## YAlGe (yttrium aluminum germanide) [Cmcm]
r²SCAN results
Y 4d projected DOS at the Fermi level (states/eV per Y atom): 0.37
Al 3p projected DOS at the Fermi level (states/eV per Al atom): 0.090
Ge 4s projected DOS at the Fermi level (states/eV per Ge atom): 0.017
Ge 4p projected DOS at the Fermi level (states/eV per Ge atom): 0.22

## BaCrSn2F8 (barium chromium tin fluoride) [P-1]
HSE results
calculated bandgap: 3.55 eV

## phi-Mn3Al10
r²SCAN results
stiffness matrix element C11: 209 GPa
stiffness matrix element C12: 68.9 GPa
stiffness matrix element C13: 48.6 GPa
stiffness matrix element C33: 179 GPa
stiffness matrix element C44: 72.8 GPa

## LaScSb (lanthanum scandium antimonide) [P4/nmm]
r2SCAN+rVV10 results
size of the spin moment per lanthanum atom with spin-orbit interaction included: 0.21 μB
size of the spin moment per scandium atom with spin-orbit interaction included: 0.29 μB
net spin moment with SOC: 0.97 μB per formula unit